{"formula": "InN (110) surface", "sg": "F-43m", "case": "10.7 Å film", "xc": "PBE", "mean distance to the nearest neighbour [Å]": 2.146, "distance between the film's outermost nuclei [Å]": 9.034, "shortest distance between two atoms [Å]": 2.086}
{"formula": "m-HfO2 (010) surface", "case": "10.3 Å film", "xc": "PBEsol", "mean distance to the nearest neighbour [Å]": 2.025, "distance between the film's outermost nuclei [Å]": 9.337, "shortest distance between two atoms [Å]": 1.911}
{"formula": "w-BN (10-10) surface", "sg": "P6_3mc", "case": "11.0 Å film", "xc": "PBEsol", "mean distance to the nearest neighbour [Å]": 1.509, "distance between the film's outermost nuclei [Å]": 9.420, "shortest distance between two atoms [Å]": 1.390}
{"formula": "Pb3SeTe2", "sg": "P-3m1", "case": "(10-10) surface, 3.9 Å film", "xc": "PBE", "mean distance to the nearest neighbour [Å]": 2.935, "distance between the film's outermost nuclei [Å]": 2.194, "shortest distance between two atoms [Å]": 2.871}
{"formula": "Co4Fe (001) surface", "sg": "C2/m", "case": "15.8 Å film", "xc": "PBEsol", "mean distance to the nearest neighbour [Å]": 2.400, "distance between the film's outermost nuclei [Å]": 14.48, "shortest distance between two atoms [Å]": 2.356}
{"formula": "NbO4V (010) surface", "sg": "P2_1/c", "case": "7.1 Å film", "xc": "PBEsol", "mean distance to the nearest neighbour [Å]": 1.882, "distance between the film's outermost nuclei [Å]": 6.745, "shortest distance between two atoms [Å]": 1.807}
{"formula": "C2HfTa (11-20) surface", "sg": "R-3m", "case": "6.3 Å film", "xc": "LDA", "mean distance to the nearest neighbour [Å]": 2.098, "distance between the film's outermost nuclei [Å]": 4.680, "shortest distance between two atoms [Å]": 2.040}
{"formula": "GePb2S4Sn", "sg": "Pm", "case": "two-dimensional (2D) nanosheet, 1 layer", "xc": "rev-vdW-DF2", "mean distance to the nearest neighbour [Å]": 2.592, "height between the outermost atoms [Å]": 8.494, "lattice constant a [Å]": 4.033, "lattice constant b [Å]": 4.280}
{"formula": "AlAs3BGa (11-20) surface", "sg": "P3m1", "case": "3.8 Å film", "xc": "r2SCAN", "mean distance to the nearest neighbour [Å]": 2.188, "distance between the film's outermost nuclei [Å]": 2.627, "shortest distance between two atoms [Å]": 1.977}
{"formula": "Br2KTl (11-20) surface", "sg": "P-3m1", "case": "6.8 Å film", "xc": "PBEsol", "mean distance to the nearest neighbour [Å]": 3.153, "distance between the film's outermost nuclei [Å]": 4.386, "shortest distance between two atoms [Å]": 3.124}
{"formula": "Na2O", "sg": "Fm-3m", "case": "(111) surface, 9.6 Å film", "xc": "PBEsol", "mean distance to the nearest neighbour [Å]": 2.396, "distance between the film's outermost nuclei [Å]": 8.013, "shortest distance between two atoms [Å]": 2.395}
{"formula": "S2Sn (001) surface", "sg": "Fd-3m", "case": "10.6 Å film", "xc": "PBE", "mean distance to the nearest neighbour [Å]": 2.546, "distance between the film's outermost nuclei [Å]": 8.406, "shortest distance between two atoms [Å]": 2.487}